Simulation summary

WC gives a (0001)-oriented surface of SnNi2Se3 (space group P-3m1) (10.1 Å film) (remark: doubtful: it includes the strain energy of another functional's geometry) a surface energy of 0.4 J/m2.